Simulation summary

Formula, Symmetry, System, Method, Remark, ΔE_sub [eV]
bixbyite diindium trioxide, -, "Lu_In (site 1 of 2), 1/16 substitution", r2SCAN+D3(BJ), -, -4.72
Sr5Ge3, I4/mcm, "In_Ge (8-fold site), 1/12 substitution", rev-vdW-DF2, doubtful: it includes the strain energy of another functional's geometry, 0.55
WMoRu5Co, Amm2, "Ga substituting for Co, 1 in 4", PET-OMat-S (machine-learned potential), -, -0.21
Ta2AuAl, P4/mmm, "Hg_Al, 1/8 substitution", MACE-MPA-0 (machine-learned potential), -, 1.43
wolframite-type magnesium molybdate, P2/c, "Ru_Mg, 1/4 substitution", WC, doubtful: it includes the strain energy of another functional's geometry, 5.12
La2Ni3MnGe4, P-4m2, "As_Ge (site 1 of 3), 1/16 substitution", PBEsol, -, -0.31
Zr3TaSi2, Fmm2, "W_Ta, 1/6 substitution", PBEsol, -, 0.70
Ag2ZnSiO4, Pc, "Cd_Zn, 1/4 substitution", r2SCAN+rVV10, -, 1.04